Y6O6TeS2 (P-31m) by MACE-MPA-0 (machine-learned potential) -> bulk modulus 94 GPa
MgCd2Hg2Se5 (I-4m2), +0.8% biaxial strain in the (001) plane by PET-OMAD-S (machine-learned potential) -> mean atomic volume 28 A^3/atom
Pd2Sn (Cmc21) by DFT-PBEsol -> bulk modulus 152 GPa
FePt6Zn (P4/mmm) by WC -> electronic density of states near the Fermi level (within about 0.2 eV) 0.806 states/eV per atom, spin polarisation in the vicinity of the Fermi level 2.98 %, largest single-site spin moment (m_max) 3.093 Bohr magnetons, orbital magnetic moment μL of the most magnetic species 0.043 Bohr magnetons
Sr2RuSnO6 (P4/mmm) by DFT-PBEsol -> unit-cell parameter a 3.950 angstrom, c-axis lattice parameter 8.121 angstrom, mass per unit volume 6.435 g/cm3, mean NN distance 2.143 angstrom
Ba2SrTlO (P4/mmm) by DFT-HSE06 -> bulk modulus 33 GPa
Au2ClF3 (C2) by r2SCAN+SOC (remark: doubtful: it includes the strain energy of another functional's geometry) -> formation energy per atom -0.8 eV per atom
MgSe (I-43m) by evGW0@r2SCAN -> computed band gap Eg 4.8 eV; vs experiment: MgSe (zinc blende, F-43m): band gap 4.05 eV (300 K)
AuInTeSe (P4mm) by TPSS -> mean atomic volume 25 A^3/atom
Zn2HgTe3 (P1) by SevenNet-l3i5+D3(BJ) (machine-learned potential) -> mean atomic volume 27 A^3/atom
C6H8N10O10 (P-1), biaxial ε∥ = -0.8%, (010) plane by HSE06+D3 -> computed minimum direct energy gap 3.576 eV, strain energy per atom 0.312 meV/atom, average in-plane normal stress (+ tensile, − compressive) -0.259 GPa
Cu9AuSn2 (P4/mmm) by DFT-PBEsol (remark: without LO-TO splitting) -> highest-frequency Γ mode without LO–TO splitting 214 1/cm
Hf3Ta2Co2 (C2/m) by SevenNet-0 (machine-learned potential) -> GH 18.45 GPa, VRH-averaged elastic modulus E 53.05 GPa, VRH Poisson's ratio 0.438, longitudinal wave velocity of the polycrystalline aggregate 3.493 km/s, isotropic aggregate VS 1.161 km/s, elastic Debye temperature θD 151.2 K
Ba2ZrS2Te2 (I4/mmm), uniaxial [001] strain of +3% by PBE0-1/3 -> computed band gap Eg 1.7 eV
RbYbS2 (P63/mmc) by MACE-MPA-0 (machine-learned potential) (remark: doubtful: it relaxed to a cell whose proportions differ from the given one's by over 8%) -> single-crystal elastic constant C11 23.98 GPa, single-crystal elastic constant C12 23.69 GPa, single-crystal elastic constant C13 18.38 GPa, single-crystal elastic constant C33 35.32 GPa, single-crystal elastic constant C44 10.02 GPa
CaCuO2 (P21/m), under 2 GPa pressure by PBEsol+DMFT -> highest long-lived on-site d-electron moment in the paramagnetic (PM) phase 0.845 Bohr magnetons, maximum instantaneous local moment of a d shell 0.937 Bohr magnetons